DFT-r2SCAN predicts that tetragonal Ga₃CuY [I-4m2, #119] has a mean Bader charge (Y) of 1.65 e, a mean Bader charge (Cu) of -0.36 e and a mean Bader charge (Ga) of -0.43 e. DFT-r2SCAN predicts that Sc2Pd2In [Immm] has a mean Bader charge (Sc) of 1.57 e, a mean Bader charge (Pd) of -1.40 e and a mean Bader charge (In) of -0.33 e. DFT-r2SCAN predicts that monoclinic Mo₅Sc [C2/m, #12] has a mean Bader charge (Sc) of 1.33 e and a mean Bader charge (Mo) of -0.27 e. r2SCAN+rVV10 predicts that C7H8AgN3O4 [P-1] has a mean Bader charge (Ag) of 0.65 e, a mean Bader charge (C) of 0.24 e, a mean Bader charge (O) of -0.62 e, a mean Bader charge (N) of -0.36 e and a mean Bader charge (H) of 0.16 e. DFT-r2SCAN predicts that BaIrZnAl2 [P4/mmm] has a mean Bader charge (Ba) of 1.05 e, a mean Bader charge (Ir) of -3.89 e, a mean Bader charge (Zn) of 0.08 e and a mean Bader charge (Al) of 1.38 e. DFT-r2SCAN predicts that tetragonal AgCuIr [P4/nmm, #129] has a mean Bader charge (Ir) of -0.16 e, a mean Bader charge (Cu) of 0.20 e and a mean Bader charge (Ag) of -0.05 e. DFT-r2SCAN gives monoclinic Al₃W₄Ti₂C₃ [C2/c, #15] a mean Bader charge (Ti) of 1.43 e, a mean Bader charge (W) of 0.19 e, a mean Bader charge (Al) of 0.51 e and a mean Bader charge (C) of -1.71 e. DFT-r2SCAN gives monoclinic Al₂LaBa₃O₈ [P2/c, #13] a mean Bader charge (Ba) of 1.58 e, a mean Bader charge (La) of 2.11 e, a mean Bader charge (Al) of 2.54 e and a mean Bader charge (O) of -1.49 e. DFT-r2SCAN gives cubic Co₇Mg₄Sb₆ [Im-3m, #229] a mean Bader charge (Mg) of 1.62 e, a mean Bader charge (Co) of -0.38 e and a mean Bader charge (Sb) of -0.64 e. r2SCAN+rVV10 predicts that CsTe2F9 [P-1] has a mean Bader charge (Cs) of 0.96 e, a mean Bader charge (Te) of 2.79 e and a mean Bader charge (F) of -0.73 e. DFT-r2SCAN predicts that MgPd3Sb2 [C2/m] has a mean Bader charge (Mg) of 1.60 e, a mean Bader charge (Pd) of -0.64 e and a mean Bader charge (Sb) of 0.16 e. DFT-r2SCAN gives tetragonal Pt₉PdV₂ [P4/mmm, #123] a mean Bader charge (V) of 1.43 e, a mean Bader charge (Pd) of 0.11 e and a mean Bader charge (Pt) of -0.33 e.